DFT results

HSE predicts that Y3Co2Ga (P4/mmm) (-0.75% biaxial strain in the (001) plane) has a volume of 21.3 Å³/atom.
HSE predicts that In<sub>4</sub>NSb<sub>3</sub> (P3m1) has a formation energy of 0.16 eV/atom.
QSGW predicts that TiSiO4 (I-4) (+1.5% biaxial strain in the (001) plane) has a computed smallest direct gap of 9.001 eV.
GGA-PBEsol predicts that HfZr<sub>3</sub>GeSi (C2) has a formation energy of -0.81 eV/atom.
DFT-LDA predicts that Mg<sub>2</sub>HgZnTe<sub>4</sub> (R3m) has a computed smallest direct gap of 0.533 eV.
optB88-vdW gives TiNi<sub>2</sub>Pb (Fm-3m) a lowest optical phonon at the zone centre (negative if imaginary) of 105.7 cm⁻¹.
HSE predicts that Ti2NiAl3 (P3m1) has a formation energy of -0.23 eV/atom.
HSE gives Mn<sub>2</sub>RuAl<sub>3</sub> (P4/mmm) (remark: doubtful) an elastic constant C44 of 119.9 GPa, a Poisson's ratio (Hill average) of 0.198, a longitudinal speed of sound in a polycrystal of 6.437 km/s, a transverse speed of sound in a polycrystal of 3.950 km/s and an elastic Debye temperature of 532.0 K.